Simulation summary

crystal & case & theory & remark & result \\
\hline
Ru(0001) with a (2×2) overlayer of 0.25 ML O in hcp hollow sites & MoCl5 adsorbed on a full inhibitor layer of aniline (bound by aniline → C6H6N* + ½ H2; 4.0 per nm²), less one molecule per cell,, 1.76 nm² slab cell, gas phase at 10 Pa & transition-state theory on optB88-vdW//r2SCAN+rVV10 & not checked against measurements; with estimated vibrations & log10 of the equilibrium fractional coverage of the molecular (non-dissociated) precursor state at 400 °C, ignoring its reactions 0.0 \\
(2×1)-O/Mo(110) with 1/2 ML of O at 3-fold sites & MoO2Cl2 adsorbed on a full inhibitor layer of aniline (bound by aniline → C6H6N* + ½ H2; 3.9 per nm²), less one molecule per cell,, lateral cell area: 1.82 nm² & optB88-vdW//r2SCAN+rVV10 & not checked against measurements & energy of molecular adsorption, with negative values meaning bound -1.84 eV \\